Simulation summary

| formula | space group | case | theory | remark | result |
|---|---|---|---|---|---|
| the aqueous cleavage of the Si-N bond of SiF3-NHBH2 (a cluster model of SiBN) by HF with H3O⁺ | - | 3 further explicit waters, etchant at 1 mol/L, its parts already together, associative path | DLPNO-CCSD(T)/CBS//B3LYP-D4 plus ωB97M-V/SMD solvation | this method missed its lab check | ΔG of the reactant complex vs. separated reactants (25 °C) 29.5 kJ/mol; ΔG_TS1 referenced to the separate reactants (Si–F bond making and H transfer, T = 25 °C) 46.5 kJ/mol; G(first intermediate, adduct) − G(separated reactants) at 25 °C 36.8 kJ/mol; G_rel of the 2nd TS (H transfer, 25 °C, reference: reactants at infinite separation) 58.7 kJ/mol; relative free energy at 25 °C of the adduct formed as the second intermediate, with the sum of the isolated reactants set to zero 10.0 kJ/mol; Gibbs free energy change from the separated reactants to the product complex at 25 °C -22.2 kJ/mol |
| amorphous oxide with a metal composition of In:Ga:Zn = 3:1:2 | - | O atom (neighbours Ga at 1.86 Å (which has 4 O), Ga at 1.88 Å (4 O), Ga at 1.89 Å (3 O); 3.09 Å from the defect) at an O vacancy with one H 3.6 Å away (charge 0; as H on metal; the missing O was bonded to 3 In and 1 Ga; the metals nearest to the vacant site are Zn at 1.7 Å, Ga at 1.8 Å, In at 2.5 Å, Zn at 2.9 Å and Zn at 3.5 Å) | LAK on r2SCAN geometries | not checked against measurements; a learned potential made the glass; this form is never the stable one in HSE06 | isotropic ¹⁷O hyperfine constant a_iso -65.9 MHz; oxygen-17 principal hyperfine parameter A of smallest magnitude -56.8 MHz; intermediate-magnitude ¹⁷O A-tensor principal component -56.9 MHz; largest-magnitude ¹⁷O A-tensor principal component -83.9 MHz |
| encounter complex in the gas-phase protolytic reaction of RuF5 with HCl yielding RuClF4 and HF | - | quartet | PBE0-D3(BJ)//ωB97X-D3(BJ) | not checked against measurements | enthalpy change from the free reactants at 298 K -70.6 kJ/mol |
| Br atom transfer from adsorbed SiBr2CH3 to the Si-terminated Mo5Si3(110) surface, leaving SiBrCH3* | - | - | harmonic transition-state theory on optB88-vdW//rev-vdW-DF2 | the same calculation in rev-vdW-DF2 missed its lab check on barriers; the saddle is mainly another motion than the bond's breaking | log₁₀ of the forward rate constant kf (s⁻¹) at 200 °C 10.7; log₁₀ of the forward rate constant kf (s⁻¹) at 300 °C 11.1; log₁₀ of the forward rate constant kf (s⁻¹) at 400 °C 11.3; log10(k_rev/s⁻¹) at 300 °C, per site at unit coverages 2.4 |
| hexagonal lanthana | P-3m1, trigonal | Sr_La–Al_La, charge 0, spin 1/2, about C1 symmetry, nucleus: Sr with 6 O at 2.39 to 2.81 Å, part of the defect, 5.46 Å from the atom with the most spin | HSE06 | a lower, rearranged state exists | ⁸⁷Sr quadrupolar coupling constant CQ 86.7 MHz; η_EFG 0.20; ∫(ρ↑ − ρ↓) dV over the atom's Voronoi cell 0.000 electrons |
| (V_O + 2H) defect near the interface of orthorhombic HfO2(100) on an amorphous SiO2 layer | - | 0.3 Å into the orthorhombic HfO2 from interface 1 | HSE06 | one site in one model | net spin polarization N↑ − N↓ in charge state +2 0.00 μB |
| bare Re(0001) substrate | - | ordered monolayer of the thiol C4H10S (R-SH → RS* + ½ H2, R = butyl) | optB88-vdW on rev-vdW-DF2 geometries | not checked against measurements; a small difference, which magnifies errors | energy change per molecule added on taking the packing density from 3.81 to 4.36 per nm² (negative if energy is released) -2.6 eV; energy change per molecule added on taking the packing density from 4.36 to 5.08 per nm² (negative if energy is released) -2.0 eV |
| AlSb (110) surface, otherwise clean | - | reaction CH3* + H* → CH4(g) (recombinative desorption) at two bonded surface atoms (Al-CH3 and Sb-H), 1.61 nm² cell | r2SCAN+rVV10 | not checked against measurements | net reaction energy to the desorbed, separated products -0.09 eV; surface reaction energy excluding product desorption -0.27 eV; product desorption energy 0.18 eV |
| amorphous oxide with a metal composition of In:Ga:Zn = 1:3:6 | - | O atom (neighbours Ga at 1.87 Å (which has 4 O), Zn at 1.99 Å (4 O), Zn at 2.02 Å (4 O), Zn at 2.26 Å (3 O); 3.45 Å from the defect) at an O vacancy (charge 0; the missing O was bonded to 4 Zn; nearest metals Zn at 1.6 Å, Zn at 1.8 Å, Zn at 1.8 Å, Zn at 2.9 Å and Zn at 3.1 Å) | r2SCAN with half a core hole | such values missed their lab check; a learned potential made the glass | E_onset(with defect) − E_onset(without defect) for the same atom's O K-edge absorption -0.42 eV; O K-edge absorption centroid shift relative to the same atom without the defect -0.15 eV |
| AlNTi2 | P6_3/mmc, hexagonal | In diffusion by exchange with a vacancy, on Al's site, paired with a vacancy of Al | r2SCAN | this method missed its lab check; diffusion in real samples may be far faster | Ea for diffusion, equilibrium cv, vs. bulk Al 3.88 eV |
| loss of one O atom from adsorbed MoO2I2 to the Mo(110) surface, leaving MoOI2* and O*, at a NH precoverage of 10.7 per nm² | - | 1.12 nm² cell | harmonic transition-state theory on rev-vdW-DF2 | this method missed its lab check on clean surfaces' barriers; the layer rearranges into a higher form than its reference, and a lower one may exist; the saddle has no imaginary mode on a rigid slab; may be too fast, as any rise to the separated fragments isn't counted | log₁₀ of the forward rate constant kf (s⁻¹) at 200 °C 8.6; log₁₀ of the forward rate constant kf (s⁻¹) at 300 °C 9.2; log₁₀ of the forward rate constant kf (s⁻¹) at 400 °C 9.7 |
| monoclinic gallium(III) oxide | - | H_i–C_O, on the O site with 3 Ga neighbours at a mean 1.91 Å, net spin 1 μB at charge 0 and 0 μB at charge -1 | HISS | one charge is never the lowest (negative U); the host also self-traps holes; from an extrapolated curve; such barriers missed their lab check, and real ones can be far lower | classical thermal barrier for hole capture from the 1D configuration-coordinate model, starting charge state -1 0.84 eV |